First-principles data

## CuZr₄S₈ in No. 216
r2SCAN meta-GGA results
nearest neighbours (Cu–S): 2.30 Å
nearest neighbours (Zr–S): 2.55 Å

## ScAuAl in No. 190
r2SCAN meta-GGA results
nearest neighbours (Au–Al): 2.62 Å
nearest neighbours (Sc–Au): 2.84 Å

## Tl₃MnIn₃Cl₈ in No. 166
r2SCAN+U+rVV10 results
electron effective mass: 0.32 m_e

## C8H8N2O4S2 in P-1
r2SCAN+rVV10 results
mean Bader basin volume (C): 10.5 Å³
mean Bader basin volume (H): 5.7 Å³
mean Bader basin volume (O): 18.8 Å³
mean Bader basin volume (N): 17.0 Å³
mean Bader basin volume (S): 5.7 Å³

## Hf2Ir3Zn2 in C2/m, 193Ir Mössbauer spectrum
r2SCAN meta-GGA results
mean isomer shift against Ir metal: 0.39 mm/s

## Ca₂InGaS₅ in No. 36
r2SCAN meta-GGA results
electron mass (along a): 0.21 m_e
electron mass (along c): 0.78 m_e
electron mass (along b): 1.4 m_e

## MgCo₄Sn₆ in No. 121
r2SCAN meta-GGA results
elastic constant (C11): 199 GPa
elastic constant (C12): 53.0 GPa
elastic constant (C13): 73.4 GPa
elastic constant (C33): 202 GPa
elastic constant (C44): 70.8 GPa
elastic constant (C66): 37.0 GPa

## Sc₂Co₅GeB₂ in No. 127
r2SCAN meta-GGA results
site moments (Sc): -0.15 μB
site moments (B): -0.04 μB

## Ba₂BeO₃ in No. 64
r2SCAN meta-GGA results
electron density of states mass: 1.6 m_e
effective density of conduction states at 300 K: 5.1e+19 per cm³
distance to the next conduction band: 0.00 eV
hole mass: 2.0 m_e
hole density of states mass: 4.3 m_e
effective density of valence states at 300 K: 2.2e+20 per cm³

## Tc(CO)₃(OH)·H₂O in No. 82
r2SCAN + spin-orbit coupling results
valence spin splitting: 31 meV
valence spin splitting coefficient α: 0.12 eV Å
conduction spin splitting: 0.00 meV

## La₂ZnHfO₆ in No. 148
r2SCAN meta-GGA results
field gradient Vzz (La): 16.9 ×10²¹ V/m²
field gradient's asymmetry (La): 0.00
quadrupole coupling size (La): 84.2 MHz
highest NQR line (La): 18.0 MHz
field gradient Vzz (Zn): 1.39 ×10²¹ V/m²
field gradient's asymmetry (Zn): 0.00

## Ti4Pd2Pt3 in C2/m
r2SCAN meta-GGA results
nearest neighbours (Ti–Pt): 2.62 Å
nearest neighbours (Ti–Pd): 2.69 Å

## LuNi₄Sn in No. 216
r2SCAN meta-GGA results
mean Bader basin volume (Lu): 13.0 Å³
mean Bader basin volume (Ni): 12.9 Å³
mean Bader basin volume (Sn): 18.6 Å³

## SrAgGa3 in I-4m2
r2SCAN meta-GGA results
nearest neighbours (Ga–Ga): 2.54 Å
nearest neighbours (Ag–Ga): 2.64 Å
nearest neighbours (Sr–Ga): 3.36 Å

## ZrTe₂ (zirconium(IV) telluride) in No. 12
r2SCAN+rVV10 results
elastic constant (C44): 43.4 GPa
elastic constant (C55): 36.6 GPa
elastic constant (C66): 25.6 GPa
elastic constant (C15): 6.0 GPa
elastic constant (C25): 4.7 GPa
elastic constant (C35): -0.8 GPa

## C14 Laves phase DyRe₂
r2SCAN meta-GGA results
absorption of a small sphere in water (400 to 700 nm): 13 μm²/μm³
absorption of a small sphere in water (700 to 1350 nm): 3.3 μm²/μm³